Crystal & Case & Method & Remark & Result \\
\hline
180° domain wall of (010) orientation in HfO$_{2}$ in its polar orthorhombic Pca2_1 structure & tetragonal pattern unchanged across the wall, polar layers staggered by half a cell, nonpolar axes a and b strained by +3% and 0%, respectively & HSE06 on r2SCAN+rVV10 geometries & not checked against measurements & domain wall energy density 173.6 mJ/m²; DW motion barrier for a uniform one-step displacement of the whole wall, O confined to its cation tetrahedron 58.7 mJ/m² \\
180° domain wall of (010) orientation in ZrO$_{2}$ in its polar orthorhombic Pca2_1 structure & with the tetragonal pattern kept and the polar layers in register & DFT (r2SCAN) & not checked against measurements; the cell's two walls differ & domain wall energy density 296 mJ/m²; DW motion barrier for a uniform one-step displacement of the whole wall, O confined to its cation tetrahedron 18.9 mJ/m² \\
(10$\bar{1}$0) 180° domain wall in wurtzite Ga$_{0.583}$Y$_{0.417}$N & zigzag IDB* wall, 1 random configuration, cell size 216 sites & r2SCAN+rVV10 & not checked against measurements; the walls aren't all flat & domain wall energy density 156 mJ/m²; average Peierls-type barrier for one-step motion of a flat domain wall 214 mJ/m² \\
(10$\bar{1}$0) 180° domain wall in wurtzite Al$_{0.741}$Sc$_{0.130}$Y$_{0.130}$N & zigzag IDB* wall, 1 random configuration, cell size 216 sites & r2SCAN+rVV10 & not checked against measurements & domain wall energy density 159 mJ/m²; average Peierls-type barrier for one-step motion of a flat domain wall 388 mJ/m² \\
(10$\bar{1}$0) 180° domain wall in wurtzite Al$_{0.741}$Mg$_{0.130}$Zr$_{0.130}$N & zigzag IDB* wall, 1 random configuration, cell size 216 sites & LDA on r2SCAN+rVV10 geometries & not checked against measurements & domain wall energy density 169 mJ/m²; average Peierls-type barrier for one-step motion of a flat domain wall 323 mJ/m² \\
the 180° domain wall on (11-20) in wurtzite CdSe & the armchair inversion boundary, at -3% biaxial strain across the polar axis & DFT (r2SCAN) & not checked against measurements & domain wall energy density 139 mJ/m²; E$_{a}$ for one-step motion of the whole domain wall, per unit area 117.7 mJ/m²; ΔP (across the wall) 106.9 μC cm⁻² \\
180° domain wall of (010) orientation in Hf$_{0.5}$Zr$_{0.5}$O$_{2}$ in its polar orthorhombic Pca2_1 structure & with the tetragonal pattern kept and the polar layers shifted by half a cell, cations ordered in planes that alternate along c, at -1% biaxial strain across the polar axis & HSE06 on r2SCAN+rVV10 geometries & not checked against measurements & domain wall energy density 319.3 mJ/m²; DW motion barrier for a uniform one-step displacement of the whole wall, O confined to its cation tetrahedron 86.5 mJ/m² \\
the 180° domain wall on (11-20) in wurtzite Al0.750Mg0.125Zr0.125N & the armchair inversion boundary, one random arrangement of 240 sites & LDA on r2SCAN+rVV10 geometries & not checked against measurements & domain wall energy density 258 mJ/m²; average Peierls-type barrier for one-step motion of a flat domain wall 179 mJ/m² \\
(21$\bar{3}$0) 180° domain wall in wurtzite ZnO & at -4% biaxial strain transverse to the polar axis, IDB* domain wall, kink-to-kink distance 2½ cells, step carried by the kinks already present & LDA on r2SCAN+rVV10 geometries & not checked against measurements & domain wall energy density 273.4 mJ/m²; E$_{a}$ for one-step motion of the whole domain wall, per unit area 163.0 mJ/m² \\
the 180° domain wall on (31-40) in wurtzite GaP & an IDB* with a kink every 3½ cells, whose step moves those kinks & LDA on r2SCAN+rVV10 geometries & not checked against measurements & domain wall energy density 288.8 mJ/m²; E$_{a}$ for one-step motion of the whole domain wall, per unit area 143.3 mJ/m² \\
(10$\bar{1}$0)-oriented 180° wall in LiNbO$_{3}$ (R3c) & ferroelectric X wall, ε$_{1}$ = ε$_{2}$ = -3% (axis 3 polar) & HSE06 on r2SCAN+rVV10 geometries & not checked against measurements; the cell's two walls differ & domain wall energy density 213.7 mJ/m²; E$_{a}$ for one-step motion of the whole domain wall, per unit area 27.8 mJ/m² \\
(10$\bar{1}$0) 180° domain wall in wurtzite Al$_{0.833}$Ca$_{0.083}$Hf$_{0.083}$N & zigzag IDB* wall, 1 random configuration, cell size 216 sites & r2SCAN on r2SCAN+rVV10 geometries & not checked against measurements & domain wall energy density 183 mJ/m²; average Peierls-type barrier for one-step motion of a flat domain wall 401 mJ/m² \\
(11$\bar{2}$0) 180° domain wall in wurtzite AlP & IDB with armchair geometry & HSE06 on r2SCAN+rVV10 geometries & not checked against measurements & domain wall energy density 235.9 mJ/m²; E$_{a}$ for one-step motion of the whole domain wall, per unit area 250.6 mJ/m² \\
(31$\bar{4}$0) 180° domain wall in wurtzite GaN & at -1% biaxial strain transverse to the polar axis, IDB* domain wall, kink-to-kink distance 3½ cells, step carried by the kinks already present & DFT (r2SCAN) & not checked against measurements & domain wall energy density 380.1 mJ/m²; E$_{a}$ for one-step motion of the whole domain wall, per unit area 165.2 mJ/m²; ΔP (across the wall) 275.1 μC cm⁻² \\
(10$\bar{1}$0) 180° domain wall in wurtzite InN & zigzag-type domain wall, IDB* configuration, strained biaxially by +4% transverse to the polar axis & DFT (r2SCAN) & not checked against measurements; one structure has almost no gap & domain wall energy density 160.8 mJ/m²; E$_{a}$ for one-step motion of the whole domain wall, per unit area 216.5 mJ/m² \\
(11$\bar{2}$0) 180° domain wall in wurtzite Al$_{0.583}$Mg$_{0.208}$Hf$_{0.208}$N & armchair IDB, one random alloy configuration, 240 sites & r2SCAN on r2SCAN+rVV10 geometries & not checked against measurements & domain wall energy density 224 mJ/m²; average Peierls-type barrier for one-step motion of a flat domain wall 163 mJ/m² \\
(21$\bar{3}$0) 180° domain wall in wurtzite CuI & at +3% biaxial strain transverse to the polar axis, IDB* domain wall, kink-to-kink distance 2½ cells, step carried by the kinks already present & DFT-PBEsol & not checked against measurements & domain wall energy density 44 mJ/m²; E$_{a}$ for one-step motion of the whole domain wall, per unit area 41.3 mJ/m²; ΔP (across the wall) 50.2 μC cm⁻² \\
(10$\bar{1}$0) 180° domain wall in wurtzite AlN & zigzag IDB* & DFT-PBEsol & not checked against measurements & domain wall energy density 252.2 mJ/m²; E$_{a}$ for one-step motion of the whole domain wall, per unit area 491.5 mJ/m²; ΔP (across the wall) 267.3 μC cm⁻² \\
the 180° domain wall on (10-10) in R3c LiTaO3 & the X wall, at -3% biaxial strain across the polar axis & HSE06 on r2SCAN+rVV10 geometries & not checked against measurements; the cell's two walls differ & domain wall energy density 101.7 mJ/m²; E$_{a}$ for one-step motion of the whole domain wall, per unit area 19.3 mJ/m² \\
the 180° domain wall on (010) in polar orthorhombic (Pca21) Zr0.929Ti0.071O2 & with the tetragonal pattern reversed and the polar layers in register, which is locally Pbca, one random arrangement of 168 sites & r2SCAN on r2SCAN+rVV10 geometries & not checked against measurements & domain wall energy density 1 mJ/m²; mean barrier for the wall to move one step, held flat (with oxygen crossing the cation plane) 200 mJ/m² \\
180° domain wall of (010) orientation in Zr$_{0.929}$Si$_{0.071}$O$_{2}$ in its polar orthorhombic Pca2_1 structure & tetragonal distortion pattern reversed across the wall, polar layers aligned, Pbca-like at the wall, single random configuration of 168 sites & r2SCAN+rVV10 & not checked against measurements & domain wall energy density 40 mJ/m² \\
(10$\bar{1}$0) 180° domain wall in wurtzite BeO & zigzag-type domain wall, IDB* configuration, strained biaxially by +2% transverse to the polar axis & r2SCAN+rVV10 & not checked against measurements & domain wall energy density 210.9 mJ/m²; E$_{a}$ for one-step motion of the whole domain wall, per unit area 460.3 mJ/m²; lattice depinning field of the domain wall moving as a whole, 0 K 32 MV/cm; ΔP (across the wall) 237.6 μC cm⁻² \\
the 180° domain wall on (110) in tetragonal BaTiO3 & at -2.5% biaxial strain across the polar axis & DFT-PBEsol & not checked against measurements & domain wall energy density 33.5 mJ/m²; E$_{a}$ for one-step motion of the whole domain wall, per unit area 81.4 mJ/m²; ΔP (across the wall) 101.7 μC cm⁻² \\
(10$\bar{1}$0) 180° domain wall in wurtzite Al$_{0.500}$Zn$_{0.250}$Ti$_{0.250}$N & zigzag IDB* wall, 1 random configuration, cell size 216 sites & r2SCAN on r2SCAN+rVV10 geometries & not checked against measurements & domain wall energy density 179 mJ/m²; average Peierls-type barrier for one-step motion of a flat domain wall 307 mJ/m² \\